First-principles data

crystal, symmetry, system, theory, result
Sn2VS3Se3, Cm, "sheet, 1 layer", PBE+D3(BJ), net magnetic moment 0.1 μB/atom
GeSi2O6, C2, -, PBE, lattice constant a 8.806 Å; lattice constant b 4.999 Å; lattice constant c 5.573 Å